When an In atom (bonded to 5 O; 3.68 Å from the defect) at interstitial H (charge +1; as a hydroxyl; nearest metals Zn at 2.5 Å, Zn at 2.5 Å, In at 2.6 Å, In at 2.8 Å and In at 3.1 Å) in am-InGaZnO$_{4}$ is calculated with r²SCAN (remark: not checked against measurements; a learned potential made the glass; includes a lasting rearrangement of the glass; without the cell's charged background, about 0.2 eV higher per unit of positive charge; with the core hole its sign may differ), the initial-state chemical shift of the In 1s binding energy from its mean in the defect-free film is 0.63 eV and the initial-state chemical shift of the In 1s XPS binding energy from the same atom's defect-free value is 0.16 eV. We ran r²SCAN on an In atom (bonded to 5 O; 3.97 Å from the defect) at an O vacancy holding two H (charge +2; as one H on metal and a hydroxyl; the missing O was bonded to 2 In, 1 Ga and 1 Zn; nearest metals In at 2.0 Å, In at 2.2 Å, Ga at 2.2 Å, Zn at 2.9 Å and Ga at 3.4 Å) in amorphous indium gallium zinc oxide with an atomic ratio of In:Ga:Zn = 3:1:2 (remark: not checked against measurements; a learned potential made the glass; without the cell's charged background, about 0.2 eV higher per unit of positive charge; with the core hole its sign may differ) and found that its initial-state chemical shift of the In 1s binding energy from its mean in the defect-free film is 0.06 eV and its initial-state chemical shift of the In 1s XPS binding energy from the same atom's defect-free value is 0.15 eV. We ran r²SCAN on an In atom (bonded to 6 O; 3.42 Å from the defect) at an O vacancy holding one H (charge +1; as H on metal; the missing O was bonded to 3 In; nearest metals In at 2.0 Å, In at 2.1 Å, In at 2.5 Å, Ga at 3.2 Å and In at 3.5 Å) in In-Ga-O in the amorphous phase (In:Ga at. ratio 1:1) (remark: not checked against measurements; a learned potential made the glass; without the cell's charged background, about 0.2 eV higher per unit of positive charge; with the core hole its sign may differ) and found that its initial-state chemical shift of the In 1s binding energy from its mean in the defect-free film is -0.19 eV and its initial-state chemical shift of the In 1s XPS binding energy from the same atom's defect-free value is 0.17 eV. We ran r²SCAN on an In atom (bonded to 5 O; 3.82 Å from the defect) (the higher in shift of 2 such) at interstitial H (charge -1; as H on metal; nearest metals Zn at 1.7 Å, Zn at 1.7 Å, In at 2.7 Å, In at 3.2 Å and Zn at 3.4 Å) in amorphous indium gallium zinc oxide with an atomic ratio of In:Ga:Zn = 2:1:2 (remark: not checked against measurements; a learned potential made the glass; usually not the lowest form at this charge; without the cell's charged background, about 0.2 eV higher per unit of positive charge; with the core hole its sign may differ) and found that its initial-state chemical shift of the In 1s binding energy from its mean in the defect-free film is 0.12 eV and its initial-state chemical shift of the In 1s XPS binding energy from the same atom's defect-free value is -0.13 eV.